- OH-terminated amorphous SiO2 (4.1 OH nm⁻²), band of the bend of OH bonded to Si (mixed with the Si-O stretch of OH bonded to Si; motion of the slab's own bonds; the higher in wavenumber of 2 such; one mode per cell) at the reacting site after the step O-H* + HfCl4 → O-HfCl3* + HCl, simulation cell of 1.5 nm²: DFT-PBEsol (remark: such values missed their lab check in r2SCAN+rVV10; one small patch, and a learned potential made the glass; the product may have lower forms) harmonic frequency 967 cm^-1
- clean iridium (111) surface, ordered monolayer of the carboxylic acid C3H6O2 (R-COOH → RCOO* + ½ H2, R = ethyl), 3.93 × 10¹⁴ molecules/cm², 1 per cell: r²SCAN+rVV10 on rev-vdW-DF2 geometries (remark: not checked against measurements; a thicker slab probably binds a little more strongly) average reaction energy per adsorbate (uncoated surface and gas as reference, negative = favourable) -1.07 eV
- (0001) face of hexagonal-phase La2O3 after hydroxylation, with OH at an areal density of 10.0 nm⁻², surface O atom (bonded to 3 La; 1.0 Å below the adsorbate-free surface's top heavy atom) beside the adsorbed product of the step O-H* + ZnEt2 → O-ZnEt* + C2H6, 0.83 nm⁻² coverage: r²SCAN+rVV10 (remark: one of several forms of this termination; the surface is metastable, as it has a lower form; the product may have lower forms) distance from O to its nearest bonded La neighbour 2.28 Å, longest O–La bond length 2.37 Å
- the reaction HCOOH* → HCO* + OH* on Ru(10-15) precovered with 1.8 (EtCp) per nm², 1.69 nm² cell: optB88-vdW//rev-vdW-DF2 (remark: the same calculation in rev-vdW-DF2 missed its lab check on clean surfaces' barriers; any barrier to entering the layer is left out) E_TS relative to the gas-phase reactant -0.89 eV
- amorphous Ga-Zn oxide (Ga:Zn = 1:5), Zn atom (neighbours O at 1.92, 1.97 and 1.98 Å; H at 1.66 Å; nearest metal Zn at 2.52 Å; 1.66 Å from the defect) at interstitial H (charge -1; as H on metal; nearest metals Zn at 1.7 Å, Zn at 1.7 Å, Ga at 2.9 Å, Zn at 3.2 Å and Zn at 3.2 Å): HSE06 ΔSCF on r²SCAN geometries (remark: not checked against measurements; a learned potential made the glass; usually not the lowest form at this charge; without the cell's charged background, about 0.2 eV higher per unit of positive charge) Zn 2p chemical shift in binding energy, referenced to the average of all Zn sites in the defect-free film -0.40 eV
- a-HfO2-coated a-InGaZn4O7, added N atom (bonded to 1 Ga at 1.87 Å, 2 Zn at 1.97 to 2.04 Å and 1 Hf at 2.08 Å; 0.9 Å into the amorphous InGaZn4O7 from the interface) at an O vacancy with added N (charge -1; 0.9 Å into the amorphous InGaZn4O7 from the interface) in a stack: r²SCAN ΔSCF on HSE06 geometries (remark: atoms' shifts narrowly missed their lab check; one small model of the interface) XPS binding energy of N 1s from the valence-band edge of amorphous InGaZn4O7, with single-line calibration to experiment 394.32 eV
- W2N [I41/amd], free-standing 0.75 nm thick (101) film, 12 atomic layers, both faces W-terminated and cut 0.94 Å above the next N/W layer: RPBE on rescaled r²SCAN geometries (remark: functionals differ widely on its moments) Fermi-level DOS per atom 0.561 states/(eV atom)
- bare Rh(111) following nitrogen adsorption, 1.3 × 10¹⁴ cm⁻² N added, reaction NH3(g) → N(surface) + 3/2 H2(g), cell area 0.75 nm²: r²SCAN+rVV10 (remark: this method missed its lab check; its electronic state is in doubt; r2SCAN+rVV10's magnetism here may be an artefact) mean ΔE_rxn from zero up to this coverage 0.40 eV
- BP (boron monophosphide) [F-43m], In_B at the P core of the 30° Shockley partial dislocation, Burgers vector 1/6⟨112⟩, line along ⟨110⟩, glide plane (111), core structure: glide set, with its core atoms paired along the line, one defect per 12.8 Å of line: DFT (r2SCAN) nearest-neighbor distance of In at the dislocation core, charge state 0 2.34 Å, Löwdin charge on In at the dislocation core in charge state 0 0.24 e, distance r from the core center, most stable site, charge state 0 2.5 Å, excess Voronoi volume, in the undecorated dislocation core, of the lowest-energy site for defect charge 0 7.0 %
- the gas-phase reaction MoO2(acac)2 + SiH(NH2)3 → MoH(O)2(acac) + Si(NH2)3(OC(CH3)(CHC(O)(CH3))), second reactant: a molecular model of a hydride on nitride; surface modeled: silicon nitride; acac: acetylacetonate: PW6B95-D3(BJ)//ωB97X-D3(BJ) (remark: not checked against measurements) enthalpy change of the reaction at 298 K 42.9 kJ/mol
- Cu2O [Pn-3m], Mg on Cu's site next to Mg on Cu's site, charge +2, atom: Cu with 2 O at 2.05 to 2.08 Å and 4 Cu at 2.31 to 2.55 Å, part of the defect: PBEsol ΔSCF on r²SCAN geometries (remark: such values missed their lab check, which had only other elements) Cu 2p core-electron binding energy shift (ΔCEBE) relative to the pristine lattice 0.88 eV
- HF on the mixed aluminum/ruthenium-terminated RuAl (110) surface: r²SCAN+rVV10//rev-vdW-DF2 (remark: the same calculation in rev-vdW-DF2 missed its lab check; the slab's lower magnetic state isn't used) surface binding energy of the adsorbate, E_b (negative if bound) -0.34 eV